OH-terminated amorphous SiO2 (4.1 OH nm⁻²), reaction (O)2ZrCl2* + H2O → (O)2ZrCl(OH)* + HCl (co-reactant's ligand exchange; following O-H* + ZrCl4 → O-ZrCl3* + HCl and then O-H* + O-ZrCl3* → (O)2ZrCl2* + HCl; the grafted Zr is bonded to two O and one OH of the surface), 1.45 nm² supercell by r2SCAN+rVV10 (remark: one patch of a glass that a learned potential made; charges from the smooth valence density) => net Bader charge of the reacting Zr at the TS 2.60 e, net Bader charge of the reacting Cl at the TS -0.55 e